DFT results

Task: estimate the HSEsol result for a film with its surfaces parallel to the (110) planes of Ba5Mg4Ga (thickness ≈ 9 Å, indexed as {110} in the underlying cubic cell, Ge substituted for the outermost Ga).
Answer: electronic DOS in a window of about ±0.2 eV centered on the Fermi energy 0.819 states/eV per atom

Q: What does rev-vdW-DF2 give for the (100) facet of LaIr2GaGe (P4/nmm) (12.6 Å slab)?
A: The electronic DOS in a window of about ±0.2 eV centered on the Fermi energy is 0.555 states/eV per atom.

Q: What does PBEsol give for a (001) film of Y4Ga2N (about 15 Å thick (on the ordered crystal's own axes), with Sc for the outermost Y)?
A: The electronic DOS in a window of about ±0.2 eV centered on the Fermi energy is 0.654 states/eV per atom.

Task: estimate the r2SCAN+D3(BJ) result for Sc4PdIn3 (P4/mmm).
Answer: electronic DOS in a window of about ±0.2 eV centered on the Fermi energy 0.657 states/eV per atom